Computed values

trigonal magnesium lanthanum silver phosphide (MgLaAgP$_{2}$) (P3m1, #156) / PET-OMAD-S (machine-learned potential) / formation energy -0.92 eV atom⁻¹
NbSb2 (Immm) / HSE06 / formation energy 0.34 eV atom⁻¹
orthorhombic In$_{2}$BAs$_{2}$Sb (Imm2, #44) / LDA / formation energy 0.02 eV atom⁻¹
Al3Rh3Ni2PdZn3 (Imm2) / PBEsol / formation energy -0.66 eV atom⁻¹
trigonal Sc$_{2}$CF$_{2}$ (P$\bar{3}$m1, #164) / rVV10 / formation energy -2.57 eV atom⁻¹
trigonal potassium lead iridium hydride (KPbIrH$_{6}$) (P3m1, #156) / PBEsol+SOC (remark: doubtful: it includes the strain energy of another functional's geometry) / formation energy -0.16 eV atom⁻¹
monoclinic CsCu$_{2}$Cl$_{2}$I (P2$_{1}$/m, #11) / r2SCAN / formation energy -1.10 eV atom⁻¹
tetragonal Zr$_{3}$C$_{2}$N (I4/mmm, #139) / r2SCAN+rVV10+SOC / formation energy -1.44 eV atom⁻¹